DFT results

Formula & Space group & Case & Functional & Remark & Defect formation energy [eV] \\
\hline
Ti-Cu-Zn compound Ti6CuZn & P4/mmm & neutral V_Cu center, 32-atom cell, chemical potentials of the pure elements & HSE06 & doubtful: it includes the strain energy of another functional's geometry & 2.75 \\
UB2O6 & - & neutral V_O center (next to 1 U) in a sheet, 27-atom cell, chemical potentials of the pure elements & HSE06 & doubtful: it includes the strain energy of another functional's geometry & 4.12 \\
Cd8S3Se5 & P3m1 & neutral V_S center (site 3 of 3), 48-atom cell, chemical potentials of the pure elements & BEEF-vdW & doubtful: it includes the strain energy of another functional's geometry & 2.28 \\
Pd-Au-Cu compound Pd5Au2Cu & Pbam & neutral Au_Cu center, 32-atom cell, chemical potentials of the pure elements & r2SCAN & - & 0.15 \\
In7GaSe6S2 & P1 & neutral In vacancy (site 4 of 7), 32-atom cell, from the pure elements & PET-OMat-S+D3(BJ) (machine-learned potential) & - & 2.11 \\
Pt-Cu-Al compound PtCu2Al & C2/m & neutral Cu_Pt center, 36-atom cell, chemical potentials of the pure elements & PBEsol & - & 1.09 \\
AsS & P2_12_12_1 & neutral As_i center, 32-atom cell, As-rich growth conditions & PET-OMat-S+D3(BJ) (machine-learned potential) & - & 0.70 \\
magnesium scandium cobalt boride MgScCo4B4 & P4/mmm & neutral B_Co center, 40-atom cell, chemical potentials of the pure elements & r2SCAN & - & 1.57 \\